Compound & Space group & Case & Theory & Remark & Result \\
\hline
gaseous Al(CF3) & - & name: (trifluoromethyl)aluminium & G0W0@ωB97X-D3(BJ)//ωB97X-D3(BJ) & not checked against measurements & ionisation energy of occupied level 8, counted from the highest, degenerate levels grouped 22.7 eV; ionisation energy of occupied level 9, counted from the highest, degenerate levels grouped 37.3 eV; ionisation energy of occupied level 10, counted from the highest, degenerate levels grouped 39.7 eV \\
Mo(110)-(2×1)-O (θ = 1/2, 3-fold hollow sites) & - & C atom (in C12H10Co2O6; bonded to 3 C and Co) of reacted dicobalt hexacarbonyl tert-butylacetylene (rearranged), surface coverage 0.55 nm⁻² & r2SCAN on r2SCAN+rVV10 geometries & other products may be lower & Bader effective charge of carbon in the ground state -0.08 e; Bader charge on core-ionised C, counting the hole's positive charge -1.21 e; Bader electrons gained by the adsorbate upon core-hole creation (overestimates the charge transfer) 0.74 \\
cleavage reaction N$_{2}$H$_{4}$(a) → 2 NH$_{2}$(a) on the CH$_{2}$CHCH$_{2}$-covered Ir(111) facet (2.9 CH$_{2}$CHCH$_{2}$ per square nanometre) & - & periodic surface cell of 1.03 square nanometres & r2SCAN+rVV10//rev-vdW-DF2 & the same calculation in rev-vdW-DF2 missed its lab check on clean surfaces' barriers; the layer rearranges into a higher form than its reference, and a lower one may exist & activation barrier relative to the adsorbed reactant 0.28 eV; reverse E$_{a}$ relative to isolated adsorbed products 1.70 eV; E$_{TS}$(covered) − E$_{TS}$(clean), both relative to the gas phase 0.62 eV \\
amorphous In-Zn oxide (In:Zn = 2:1) & - & Zn atom (bonded to 4 O and 1 H; to 4 O without the defect; 1.74 Å from the defect) at an O vacancy holding one H (charge -1; as H on metal; the missing O was bonded to 2 In and 1 Zn; nearest metals In at 1.4 Å, In at 2.0 Å, Zn at 3.1 Å, Zn at 3.2 Å and In at 3.7 Å) & LAK on r2SCAN geometries & such values missed their lab check; a learned potential made the glass; metals trap two of the electrons, and in HSE06 such forms are almost never as stable as charge +1; includes a lasting rearrangement of the glass; the sign means little, as η is near 1 & ⁶⁷Zn quadrupolar coupling constant C_Q 14.6 MHz \\
reactant complex of the gas-phase ligand exchange Ti(N(CH3)2)4 + BCl3 → Ti(N(CH3)2)3Cl + BCl2N(CH3)2 & - & S = 0 & ωB97X-D3(BJ) & - & length of the Ti–N bond that is cleaved in the reaction 2.25 angstrom; Mayer bond order of the Ti–N bond broken in the reaction 0.35; length of the B–Cl bond that is cleaved in the reaction 1.89 angstrom; Mayer bond order of the B–Cl bond broken in the reaction 0.97; Ti-Cl bond distance (bond that forms during the reaction) 2.82 angstrom; MBO of the Ti–Cl bond that forms in the reaction 0.31 \\
hydroxylated anatase TiO2(001), with 4.7 terminal OH per nm² & - & surface O atom (bonded to H and 2 Ti; 1.1 Å below the adsorbate-free surface's top heavy atom) beside the adsorbed product of the step O-H* + TiCl4 → O-TiCl3* + HCl, coverage 0.78 per nm² & HSE06 ΔSCF on r2SCAN+rVV10 geometries & its lab check passed, but had no case like this; the real surface's full reconstruction is left out; the product may have lower forms & E$_{B}$(O 1s) (adsorbate-free surface E$_{vac}$ = 0, calibrated to one experimental line) 537.05 eV; O 1s CLS relative to the substrate component 1.30 eV \\
gaseous Sc(NMe2)3 & - & name: tris(dimethylamido)scandium & binary-encounter-Bethe (BEB) theory on Hartree-Fock orbitals with an ωB97M-V threshold & not checked against measurements & total electron-impact ionization cross section at the peak 27.2 Å²; E(σ$_{max}$) for electron-impact ionization 76 eV \\
amorphous Ga-Zn oxide (Ga:Zn = 5:1) & - & O atom (bonded to 3 Ga; 2.94 Å from the defect) at an O vacancy (charge +2; the missing O was bonded to 3 Ga; nearest metals Ga at 2.1 Å, Ga at 2.6 Å, Ga at 2.7 Å, Ga at 2.9 Å and Ga at 3.8 Å) & DFT-r2SCAN & such values missed their lab check; a learned potential made the glass; includes a lasting rearrangement of the glass & oxygen-17 quadrupolar coupling C_Q 6.74 MHz; EFG asymmetry parameter η 0.40 \\
gas-phase protolytic ligand exchange between TaF$_{5}$ and CH$_{3}$C(O)OH forming Ta(CH$_{3}$C(O)O)F$_{4}$ and HF & - & - & ωB97X-D3(BJ) & - & length of the reacting Ta–F bond in the first reactant 1.85 angstrom; Mayer bond order of the reacting Ta-F bond in the first reactant 1.07; Hirshfeld charge of Ta in the first reactant 1.04 e; length of the reacting H–O bond in the second reactant 0.97 angstrom; Mayer bond order in reactant 2 of the H–O bond involved in the reaction 0.95 \\
BaTiO$_{3}$ (perovskite, 8 f.u.) with N-for-O substitution (×2) and O vacancy (×1) & - & lowest-energy configuration found, zero stress, space group P1, pseudocubic axes with a ≤ b ≤ c & r2SCAN+rVV10 & not checked against measurements; the cell is polar, so this may be a frozen ferroelectric's response; includes local shifts around the defects & ionic polarisation using formal charges 19.8 μC cm⁻² \\
initially clean a-HfO$_{2}$ carrying 7.5 HCl per square nanometre & - & recoil ejection of HfCl4 from the surface, whole-group outward normal kick of HfCl$_{4}$ (shared ligands counted), surface bonds 2 Hf-Cl + 2 Cl-Hf, Hf depth 2.09 Å below the highest atom, 1.19 nm² cell at 0 K & DFT-r2SCAN & a learned potential made the glass & mean length of its Hf–Cl bonds with the surface prior to the kick 2.54 angstrom; mean length of its Cl–Hf bonds with the surface prior to the kick 2.75 angstrom; mean Hf-Cl bond length within the group before the kick 2.42 angstrom; pre-recoil total Bader charge of the fragment -0.13 e; Bader effective charge of the struck hafnium atom before momentum transfer 2.39 e; mean partial charge from Bader analysis on the chlorine attached to it before momentum transfer -0.67 e \\
hexagonal Ru & P6$_{3}$/mmc, No. 194 & Cu-F pair (Cu on Ru's site and F off-centre on a vacant Ru site), 96-site supercell, pair separation 2.23 Å, lattice-site separation 2.65 Å, 2 common host neighbors, F coordinated by 2 Ru & DFT-r2SCAN & this method missed its lab check on indium's pairs in Cu and Ag; may include binding to the vacancy beside F & binding energy of the complex (positive if association is favoured) 0.511 eV \\